Crystal, Case, Method, Remark, Result
"tetragonal (P42/nmc) ZrO2 with Y on 6.25% of the cation sites, Si on 3.12% of the cation sites and compensating vacancies on 1.56% of the O sites", "stress-free, one quasi-random Zr29Y2SiO63 cell", r2SCAN, the same calculation in r2SCAN+rVV10 missed its lab check, "one third of the trace of the static dielectric tensor at fixed strain 39.7; minimum principal static dielectric constant (clamped, constant strain) 22.0; intermediate principal static dielectric constant at constant strain 44.0; largest principal static ε_r at constant strain 53.1"
"SrTiO3 (perovskite, 8 f.u. cell, 4 Ca in place of Sr)", "one quasi-random cell, (001) film clamped to the lattice of SrMoO3, space group Pm, pseudocubic axes a ≤ b, single domain at 0 K and fixed strain", LDA, "the same calculation in r2SCAN+rVV10 missed its lab check; the perovskite cell's tilts and polarity may come from its cation order; for one orientation of the dopants; the cell is polar, so this may be a frozen ferroelectric's response; omits the quantum motion that keeps real SrTiO3 non-polar", average static permittivity ⟨ε_s⟩ 52.5; static out-of-plane permittivity 52.1; static ε_r (E ∥ a) 32.0; static dielectric tensor component ε_bb 73.4; static dielectric constant along c 52.1